First-principles data

Within AM05, the orthorhombic TaNb (1 0 0) surface (#65) (9.8 Å thick film) is found to have a density of states within about 0.2 eV of the Fermi level of 0.883 states/eV per atom.
Within AM05, the orthorhombic TiVSi4 (1 1 0) surface (#22) (8.1 Å thick film) is found to have a density of states within about 0.2 eV of the Fermi level of 0.637 states/eV per atom.
Within DFT-PBE, a (101) film of NiCu (about 8 Å thick ({111} on the underlying cubic axes), with Ag for the outermost Cu) (remark: doubtful) is found to have a density of states within about 0.2 eV of the Fermi level of 1.220 states/eV per atom.
Within DFT-PBE, rock-salt tantalum monocarbide is found to have a density of states within about 0.2 eV of the Fermi level of 0.313 states/eV per atom and a mean Fermi velocity of 9.612 10⁵ m/s.
Within DFT-PBE, the hexagonal Na6SiTe (11-20) surface (#187) (5.3 Å thick film) is found to have a density of states within about 0.2 eV of the Fermi level of 0.235 states/eV per atom.
The (001) surface of rock-salt NbC (Fm-3m) (4.5 Å film) was studied in DFT-r2SCAN, where its density of states within about 0.2 eV of the Fermi level equals 0.335 states/eV per atom.
Within DFT-PBE, the hexagonal HfZrN2 (11-20) surface (#187) (6.3 Å thick film) is found to have a density of states within about 0.2 eV of the Fermi level of 0.561 states/eV per atom.
the CsCl-type TiRu (1 1 0) surface (12.9 Å thick film) was studied in r2SCAN+rVV10, where its density of states within about 0.2 eV of the Fermi level equals 0.567 states/eV per atom.
Within DFT-PBEsol, the orthorhombic ZrTiSi4 (0 1 0) surface (#38) (3.6 Å thick film) is found to have a density of states within about 0.2 eV of the Fermi level of 0.945 states/eV per atom.
Within DFT (LDA), the FeB-type titanium monosilicide (1 0 0) surface (#62) (6.5 Å thick film) (remark: doubtful) is found to have a density of states within about 0.2 eV of the Fermi level of 0.580 states/eV per atom.
the NiAs-type nickel(II) selenide (10-10) surface (6.3 Å thick film) was studied in BLYP, where its density of states within about 0.2 eV of the Fermi level equals 0.899 states/eV per atom.
hexagonal TaNbC2 (#187) was studied in DFT (LDA), where its density of states within about 0.2 eV of the Fermi level equals 0.415 states/eV per atom and its mean Fermi velocity equals 6.390 10⁵ m/s.
Within DFT-PBE, the hexagonal LaCu2 (11-20) surface (#191) (6.4 Å thick film) is found to have a density of states within about 0.2 eV of the Fermi level of 0.915 states/eV per atom.
the tetragonal Fe2CuNi (1 1 0) surface (#123) (7.1 Å thick film) was studied in vdW-DF-cx, where its density of states within about 0.2 eV of the Fermi level equals 0.865 states/eV per atom, its spin polarisation near the Fermi level equals -60.57 % and its largest spin moment on one atom equals 2.895 μB.
Within DFT-PBEsol, the hexagonal CoAgCu2 (11-20) surface (#187) (5.2 Å thick film) is found to have a density of states within about 0.2 eV of the Fermi level of 0.767 states/eV per atom and a largest spin moment on one atom of 1.750 μB.
Within DFT-PBEsol, the (100) surface of LiIr3 (Imm2) (5.3 Å film) is found to have a density of states within about 0.2 eV of the Fermi level of 0.980 states/eV per atom.